Calculated properties

Formula; Space group; Case; Functional; Remark; Result
InGaZnO4 with an amorphous structure; -; "In atom (neighbours O at 2.06, 2.22, 2.31 and 2.41 Å; H at 1.88 Å; nearest metal Ga at 3.28 Å; 1.77 Å from the defect) at an O vacancy with one H 2.9 Å away (charge 0; as H on metal; the missing O was bonded to 3 In and 1 Ga; the metals nearest to the vacant site are In at 1.8 Å, In at 2.2 Å, Ga at 2.2 Å, In at 3.4 Å and In at 3.6 Å)"; LAK on r²SCAN geometries; "not checked against measurements; a learned potential made the glass; it may ionize in a larger cell; the isotropic part lacks core polarization; this form is never the stable one in HSE06"; "isotropic hyperfine interaction with the indium-115 nucleus 1391 MHz; principal value of A(¹¹⁵In) with the smallest magnitude 1333 MHz; principal hyperfine parameter Aii of ¹¹⁵In (second largest in magnitude) 1335 MHz; ¹¹⁵In A-tensor principal value (largest by absolute value) 1505 MHz"
diamond cubic Si; Fd-3m; Bi on Si's site next to Sb on Si's site, net spin 0 μB at charge +2 and 1 μB at charge +1; HISS; "the pair isn't bound at some charges; such values missed their lab check"; "vertical photoluminescence energy for electron capture at charge +2 0.33 eV; E_opt (vertical), electron photoionization to the conduction band from charge +1 0.40 eV; vertical transition energy for radiative hole capture, initial charge state +1 1.02 eV; vertical optical ionization energy, hole to the valence band, initial charge state +2 1.09 eV"
bare amorphous HfO2; -; "C atom (in C2H5S; bonded to 3 H and C) of reacted EtSH (split into C2H5S (on Hf) and H (on O)), coverage 0.84 per nm²"; r²SCAN+rVV10; "one small patch, and a learned potential made the glass; other products may be lower"; "C-H bond distance 1.09 Å; d(C–C) 1.52 Å; height z (z = 0 at the top heavy atom of the adsorbate-free surface) 2.9 Å"
InF3(01-12); -; "ligand transfer F* + SiCl4 → Cl* + SiFCl3, which hands Cl to a top In atom (originally bonded to 6 F; already with 1 Cl in place of as many F), 1.17 nm² cell"; r²SCAN+rVV10; "not checked against measurements; other bonds change too; the product has a lower form"; "reaction energy ΔE = E(separated products) − E(separated reactants) 0.01 eV; E_des of the gaseous product 0.95 eV"
W-decorated Σ9 (221)[1-10] symmetric tilt grain boundary in fcc Rh; -; substituting for Rh, 4.62 solute atoms per nm²; r²SCAN + Landauer transport; "this method missed its lab check on pure metals' clean boundaries; may not be converged"; "impurity-induced excess boundary resistance (resistance × area) 0.218 fΩ m²; specific resistance 0.623 fΩ m²; mean reflection coefficient for electrons 58.4 %; Landauer conductance per unit area 0.9381 ×10¹⁵ S/m²"
C solute at the fcc Ir Σ3 (111)[1-10] STGB (coherent twin); -; 1.3 solute atoms per nm²; r2SCAN; "this method missed its lab check; the solute's site lies off the boundary plane"; E_seg at the most stable site (reference: most stable site in bulk Ir, negative = bound) 0.02 eV
HZO (HfZrO4); Pc, #7; Ga substitutional on Hf adjacent to an Y substitutional on Hf (GaHf–YHf), polar orthorhombic phase, Hf and Zr in alternate (001) planes, charge -1, spin 1/2, about C1 symmetry, nucleus: Zr with 7 O at 2.02 to 2.27 Å, 2.27 Å from the atom with the most spin; HSE06; a lower, rearranged state exists; "quadrupolar coupling constant of ⁹¹Zr -35.1 MHz; asymmetry parameter of the electric-field-gradient (EFG) tensor 0.74; Voronoi atomic spin population ρ -0.009 electrons; s-projected spin magnetization within the atom's PAW sphere -0.002 electrons; d-orbital spin population in the atom's PAW sphere -0.006 electrons"
clean (0001) surface of ruthenium; -; band of the umbrella of CH3 bonded to N (one mode per cell) at the reacting site after the step NMe2* → MeN=CH2* + H* (earlier: NMe2 is adsorbed alone), 1.0 nm² cell; rev-vdW-DF2; "not checked against measurements; the product may have lower forms"; IR intensity per cell from the dynamic dipole normal to the surface 0.0 km/mol